First-principles data

| Crystal | Symmetry | System | Functional | Remark | Result |
|---|---|---|---|---|---|
| monoclinic Al7BN8 | No. 8 | Cr_Al defect, ordered-alloy cell, site 4b, N coordination number 4, mean interatomic distance to these N atoms 1.90 Å | G₀W₀@r²SCAN + r²SCAN relaxation energies | less sure for a partly filled d or f shell; an unsure finite-size correction; the host's gap may be too narrow; not converged with the cell's size; not checked against measurements | transition level above valence band (+3/+2) 0.94 eV |
| HCO on F-precovered Rh(111) (9.9 F/nm²) | - | supercell area of 1.01 nm² | r²SCAN+rVV10//rev-vdW-DF2 | the same calculation in rev-vdW-DF2 missed its lab check on clean surfaces; an adsorbed state may be short-lived; the slab's lower magnetic state isn't used | change in adsorption energy from the clean surface (positive if weaker) 0.25 eV |
| boundary diffusion of Mn along the Σ5 (001) TGB in face-centered cubic Cu | - | - | DFT-r2SCAN | this method missed its lab check | activation energy including any defect formation (along [310]) 0.91 eV |
| monoclinic ZrO2 | No. 14 | H_i-La_Zr pair, charge -1, spin 1/2, about C1 symmetry, nucleus: Zr with 7 O at 2.06 to 2.28 Å, 3.58 Å from the atom with the most spin | DD-PBE0 on HSE06 geometries | not checked against measurements; this charge is never the stable one | quadrupole coupling eQVzz/h of ⁹¹Zr -18.1 MHz |